{"compound": "hexagonal SiC (4H, P6₃mc) with 1.3×10²¹ B atoms/cm³ occupying 2.78% of the C positions", "system": "periodic supercell, dopant charge state q = 0, k site next to 4 Si, undoped r2SCAN cell parameters, site point group 3m, SOC not included", "method": "LAK on r2SCAN geometries", "remark": "not checked against measurements; another form is close in energy, and other methods may prefer it; its carriers are neither clearly free nor bound; the valence band edge is ill-defined", "calculated mean energy of the majority-spin in-gap impurity band above the valence band maximum [eV]": 0.06, "calculated minimum energy E_min of the impurity-derived majority-spin gap states (vs. VBM) [eV]": -0.29, "calculated in-gap impurity band (IB) upper edge for majority spin (VBM = 0) [eV]": 0.29, "fractional occupation of the majority-spin impurity band in the band gap [%]": 84, "B-projected weight of the in-gap impurity band (majority spin) [%]": 17, "proportion of the impurity-induced majority-spin gap states on the boron atom's nearest neighbours [%]": 16}
{"compound": "vacant O site in amorphous In–Ga–Zn oxide (In:Ga:Zn = 1:3:2)", "system": "sample #5, 168 atoms", "method": "r²SCAN", "remark": "a learned potential made the glass; not checked against measurements", "mean ΔE over all O sites (local relaxation only, reference: most stable form found), charge +2 [eV]": 1.76, "spread (standard deviation) of the site energies over all O sites in charge state +2, each locally relaxed [eV]": 0.82}
{"compound": "underdense amorphous InGaZnO4 of density 5.24 g/cm³", "system": "O atom (bonded to 2 Ga and 2 Zn; 3.37 Å from the defect) at interstitial H (charge -1; as a hydroxyl; nearest metals Zn at 2.4 Å, Zn at 2.4 Å, Ga at 2.7 Å, In at 3.0 Å and Zn at 3.4 Å)", "method": "r²SCAN", "remark": "not checked against measurements; a learned potential made the glass; metals trap two of the electrons, and in HSE06 such forms are almost never as stable as charge +1; includes a lasting rearrangement of the glass; without the cell's charged background, about 0.2 eV higher per unit of positive charge; with the core hole its sign may differ", "ΔE_B(O 1s, initial state) with respect to the pristine-film O average [eV]": 0.19, "initial-state O 1s core-level binding energy shift relative to the same atom in the defect-free structure [eV]": -0.16}
{"compound": "aqueous cleavage of the Si-Si bond of Si(SiH3)(CH3)(OH)-SiH3 (a cluster model of silicon with carbon) by water", "system": "direct mechanism in pure water, no adduct, 3 extra explicit H2O", "method": "PBE0-D3(BJ)/SMD//B3LYP-D4", "remark": "this method missed its lab check", "Gibbs free energy of the reactant complex relative to the separated reactants at 25 °C [kJ mol⁻¹]": 7.6, "G_TS1 − ΣG(isolated reactants) at 25 °C (forming Si–O and breaking Si–Si with H transfer) [kJ mol⁻¹]": 105.6, "relative Gibbs energy ΔG of the intermediate (bond cleaved, incoming group bound to the central atom, 25 °C, separated reactants as zero) [kJ mol⁻¹]": 79.3, "product-complex free energy at 25 °C, referenced to the free reactants [kJ mol⁻¹]": -69.3}
{"compound": "amorphous Al2O3 with a surface OH density of 7.2 nm⁻²", "system": "Cl atom (bonded to Sn; Cl-Sn 2.39 Å; one of 2 alike) of intact adsorbed SnCl4, 0.90 nm⁻² coverage", "method": "PBEsol ΔSCF on r2SCAN+rVV10 geometries", "remark": "its lab check passed, but had no case like this; one small patch, and a learned potential made the glass; the surface is metastable, as it has a lower form", "chlorine 2p3/2 ionisation energy referred to the adsorbate-free surface's vacuum level after calibration against a single measured line [eV]": 203.85}
{"compound": "CaF2(111)", "system": "ligand transfer F* + AlCl(CH3)2 → Cl* + AlF(CH3)2, which hands Cl to a top Ca atom (originally bonded to 7 F), 1.52 nm² cell", "method": "transition-state theory on HSE06-D3(BJ)//r2SCAN+rVV10", "remark": "r2SCAN+rVV10 missed its lab check on barriers; a higher saddle may lie on the way; a lower path may exist; the products lie above the transition state", "log10 k (k in s⁻¹) at 150 °C, starting from the adsorbed state": 1.5, "log10 k (k in s⁻¹) at 250 °C, starting from the adsorbed state": 3.6, "log10 k (k in s⁻¹) at 350 °C, starting from the adsorbed state": 5.1}
{"compound": "the aqueous equilibrium [As(H2PO4)(OH)2] ⇌ [As(HPO4)(OH)2]⁻ + H⁺", "system": "ligand, in any protonation state: phosphate", "method": "r2SCAN-D4/SMD//B3LYP-D4 with 12 explicit outer waters", "remark": "the same calculation in ωB97M-V/SMD missed its lab check; the method's mean absolute error on like measurements is 2.6 log units", "acid dissociation constant (pKa) at 25 °C": -1.3}
{"compound": "the gas-phase dissociation SnF2(OH)2 → SnF2(OH) + OH", "method": "CCSD(T)//ωB97X-D3(BJ)", "remark": "not checked against measurements", "D_0 [eV]": 3.83}
{"compound": "single Ru adatom on monolayer h-BN", "method": "transition-state theory on HSE06//r2SCAN+rVV10 with r2SCAN+rVV10's prefactor", "remark": "the same calculation in r2SCAN+rVV10 missed its lab check on barriers", "Γ_hop per path in the easiest direction at 25 °C [s⁻¹]": 2.5e+07, "Γ_hop per path in the easiest direction at 100 °C [s⁻¹]": 2.6e+08, "Γ_hop per path in the easiest direction at 250 °C [s⁻¹]": 3.9e+09, "Γ_hop per path in the easiest direction at 400 °C [s⁻¹]": 1.7e+10}
{"compound": "OSG (SiCOH) with a Si-CH2-Si to Si-O-Si ratio of 1:3 (Si32C16O48H32 cell)", "system": "reaction Si-O + HCl → Si-Cl + H-O of one molecule with one Si-O bond, at one Si–O–Si linkage of 130°, 1.63 Å breaking bond selected for a low-energy saddle point, target Si bonded to 3 O and 1 C, leaving O to 2 Si", "method": "r2SCAN on r2SCAN+rVV10 geometries", "remark": "barely checked against measurements; the glass is a bond-switching model; probably about 0.2 eV too low, to judge by coupled cluster on molecules; the attacked bond doesn't fully break", "barrier height ΔE‡ relative to the infinitely separated molecule and glass [eV]": 1.11, "E_a (from the molecule's lowest state next to the bond) [eV]": 1.37}
{"compound": "clean (110)-oriented RuAl surface", "system": "surface Ru atom (bonded to 6 Al and 4 Ru, and to N of the adsorbate; 0.2 Å above the adsorbate-free surface's top heavy atom) beside intact adsorbed N2, 1.00 nm⁻² coverage", "method": "r2SCAN ΔSCF on r2SCAN+rVV10 geometries", "remark": "its lab check passed, but had no case like this", "ruthenium 3d5/2 core-electron binding energy shift (ΔCEBE) from the same level in the substrate [eV]": 0.43, "initial-state part of BE(Ru 3d5/2) − BE(substrate Ru 3d5/2) [eV]": 0.45, "ΔBE_final(Ru 3d5/2) vs. substrate peak [eV]": -0.02}
{"compound": "a-AlOF", "system": "reaction Al(OCH3)2* + F* + CH3OH(g) → Al(OCH3)3* + HF(g) at a top Al atom (originally bonded to 4 F and 2 O), rebuilt surface structure, A_cell = 1.39 nm²", "method": "HSE06-D3(BJ)//r2SCAN+rVV10", "remark": "not checked against measurements; one site of one small amorphous model", "ΔE_uptake of the ligand [eV]": 0.28}
{"compound": "bare W(110)", "system": "reaction Hf(MeCp)2Me(OMe) → Hf(MeCp)2(OMe)* + Me* (Hf(MeCp)2Me(OMe) = methoxo(methyl)bis(methylcyclopentadienyl)hafnium) at a full inhibitor layer of butylphosphonic acid (bound by BuPO3H2 → PC4H10O3* + ½ H2; 5.4 per nm²), less one molecule per cell,, 1.48 nm² cell, gas at 10 Pa", "method": "transition-state theory on optB88-vdW//r2SCAN+rVV10", "remark": "not checked against measurements; from a constrained structure, not a true saddle; the final products' energy is unknown; the inhibitors move aside, over an unknown barrier; the reference layer relaxed to a lower form; with estimated vibrations", "log10 of the net rate per site in s⁻¹ at 150 °C, ignoring competing reactions": -72.6, "log10 of the net rate per site in s⁻¹ at 250 °C, ignoring competing reactions": -59.7, "log10 of the net rate per site in s⁻¹ at 350 °C, ignoring competing reactions": -51.0}
{"compound": "[Co(C2H3O2)(H2O)5]²⁺(aq)", "system": "octahedral, singlet, ligand bound by 1 carboxyl O; ligand, in any protonation state: acetate", "method": "ωB97M-V/SMD//B3LYP-D4 with 12 explicit outer waters", "sum of IAO charges on the outer-shell water molecules [e]": 0.71}
{"compound": "boundary of a (33-62) twin in WC (structure type WC)", "method": "r²SCAN", "radius of the largest interstitial hole, to the nearest nucleus [Å]": 1.93}
{"compound": "C11b WSi2 with W substituted on Si sites at the (114)[1-10] symmetric tilt grain boundary", "system": "one antisite per 0.82 nm² of boundary area", "method": "GGA-PBEsol", "remark": "not checked against measurements", "segregation energy at the most stable site, relative to a substitutional site in bulk WSi2 (negative = favorable segregation) [eV]": -3.04}
{"compound": "surface reaction H2O(ads) + Cl(ads) → HCl(ads) + OH(ads) on Si-terminated IrSi(011) (lattice parameters b < a < c)", "method": "harmonic transition-state theory on rev-vdW-DF2", "remark": "this method missed its lab check on barriers; only an estimate, as no saddle converged", "log₁₀(k_1/s⁻¹), forward step, per site with θ = 1 for each adsorbed reactant, T = 200 °C": 8.6, "log₁₀(k_1/s⁻¹), forward step, per site with θ = 1 for each adsorbed reactant, T = 300 °C": 9.4, "log₁₀(k_1/s⁻¹), forward step, per site with θ = 1 for each adsorbed reactant, T = 400 °C": 9.9, "log10(k_rev/s⁻¹) at 300 °C, per site at unit coverages": 12.0}
{"compound": "S-substituted rutile TiO2 (1 S_O per 8-f.u. cell)", "system": "stress-free, space group Cm, the ideal rutile cell's axes a ≤ b, single domain at 0 K and fixed strain", "method": "GGA-PBEsol", "remark": "the same calculation in r2SCAN+rVV10 missed its lab check; the cell is polar, so this may be a frozen ferroelectric's response; undoped rutile TiO2 comes out much too soft", "directionally averaged static relative permittivity ε_r": 73.0, "total (electronic + ionic) dielectric constant along a": 63.7, "static dielectric tensor component ε_bb": 60.1, "static permittivity ε_c": 95.2}
{"compound": "zinc blende AlN with Ca on 4.17% of the cation sites and Hf on 4.17% of the cation sites", "system": "stress-free, one quasi-random Al44Ca2Hf2N48 cell", "method": "r2SCAN+rVV10", "remark": "not checked against measurements", "a-axis lattice constant [Å]": 4.424}
{"compound": "cubic germanium (Ge)", "space_group": "Fd-3m", "system": "substitutional Co on the Ge site at the 90° Shockley partial dislocation, Burgers vector 1/6⟨112⟩, line along ⟨110⟩, glide plane (111), core structure: glide set, with the double-period reconstruction, one defect per 16.1 Å of line", "method": "r²SCAN", "remark": "not checked against measurements", "0/-1 charge-state transition energy in the bulk crystal, away from the dislocation, referenced to the bulk valence band edge [eV]": 0.12, "-1/-2 charge-state transition energy in the bulk crystal, away from the dislocation, referenced to the bulk valence band edge [eV]": 0.24}
{"compound": "Cu_i in amorphous TiO2", "system": "charge q = +1, E_F − E_VBM = E_g/2, mean of the per-cell minimum-energy sites", "method": "DD-PBE0 on r2SCAN geometries", "remark": "not checked against measurements; a learned potential made the glass", "E_sol (ref. free Cu atom) [eV]": -3.63}
{"compound": "aqueous conversion of [In(C3H11N2)(OH)(H2O)4]³⁺ (octahedral, singlet, ligand bound by 1 amine N, protonated at amine N) to [In(C3H11N2)(OH)(H2O)5]³⁺ (pentagonal bipyramidal, singlet, ligand bound by 1 amine N, protonated at amine N)", "system": "balanced by liquid water; ligand, in any protonation state: 1,3-diaminopropane", "method": "LC-ωPBE-D3(BJ)/SMD//B3LYP-D4 with no outer waters", "remark": "not checked against measurements", "standard Gibbs energy change (ΔG°, 25 °C) [kJ mol⁻¹]": 34.7}
{"compound": "(O2)_i in a-InGaO (In:Ga = 1:1)", "method": "HISS", "remark": "a learned potential made the glass; not checked against measurements, and a related check on crystals missed", "standard deviation over sites beside voids of the effective correlation energy U [eV]": 0.58}
{"compound": "B_Ta defect at a depth of 0.6 Å in N-terminated ε-TaN(10-11)", "system": "off-site relaxation of B", "method": "RPBE on rescaled rev-vdW-DF2 geometries", "remark": "the same calculation in rev-vdW-DF2 missed its lab check on pure metals", "B-on-Ta defect formation energy E_f (chemical potentials: gas-phase BH3 − 3/2 H2 for B, elemental solid for Ta) [eV]": 0.57, "segregation energy relative to the equivalent site 3.7 Å below the surface (negative if this site is favored) [eV]": -2.78}